When a (100)-oriented surface of ordered TiSi0.5Ge0.5 in C2/m, monoclinic (8.7 Å film) is calculated with DFT (PBEsol), the surface energy is 1.25 J/m².
We ran AM05 on ordered Sn0.3125Ge0.0625Si0.625 in P2, monoclinic and found that its calculated gap between filled and empty levels is 0.018 eV.
When MoSe2Te6W3 in Pmm2, orthorhombic is calculated with DFT (PBE) (remark: doubtful: it includes the strain energy of another functional's geometry), the formation energy is -0.13 eV per atom.
We ran PET-OMat-S (machine-learned potential) on Cd6HgSe8Zn in P1, triclinic and found that its formation energy is -0.58 eV per atom.
We ran DFT (PBEsol) on a (100)-oriented surface of HfO4V in Cmmm, orthorhombic (6.5 Å film) and found that its electron affinity is 5.78 eV.
When Se substituting for N (site 3 of 4) in GeSi2N4 in P21/m (1 in 16) is calculated with WC, the net spin moment of the cell is 0.996 μB and the largest spin moment on one atom is 0.338 μB.
When a nanosheet of BrIPb in R3m, rhombohedral (3 layers) is calculated with rev-vdW-DF2 (remark: doubtful), the electron affinity is 4.67 eV.
When a nanosheet of Bi2InSb3Te9 in Cm, monoclinic (2 layers) is calculated with PBE+D3(BJ), the cleavage energy is 0.46 J/m².
We ran PBE+D3 on S substituting for Cl (site 3 of 3) in Cu4Cl3Br in P3m1 (1 in 12) (remark: doubtful: it includes the strain energy of another functional's geometry) and found that its substitution energy is 0.10 eV.
When a (100)-oriented surface of alpha-cristobalite-like carbon dioxide (9.9 Å film) is calculated with DFT-LDA, the surface energy is 0.56 J/m².
We ran DFT (PBEsol) on Hg2Mg3Se6Zn in P1, triclinic and found that its formation energy is -0.77 eV per atom.
When a nanosheet of PtSe8Zr3 is calculated with PET-MAD-S 1.6 (machine-learned potential), the formation energy is -1.17 eV per atom.
We ran r2SCAN meta-GGA on a Sn-for-Ga substitution in AlAsGaN in P3m1, trigonal (1 in 9) and found that its density of states within about 0.4 eV of the Fermi level is 0.141 states/eV per atom.
We ran LDA+U on a nanosheet of vanadium tribromide (VBr3) in R-3, rhombohedral (2 layers) and found that its largest spin moment on one atom is 2.047 μB.
We ran HSE06 hybrid DFT on a (100)-oriented surface of N2ScY in P4/nmm, tetragonal (10.1 Å film) and found that its calculated smallest direct gap is 1.563 eV.
When an Ag-for-Ni substitution (site 2 of 2) in Al4Ni3Pt in P4/mmm, tetragonal (16.7% Ag) is calculated with SCAN, the density of states within about 0.4 eV of the Fermi level is 0.348 states/eV per atom.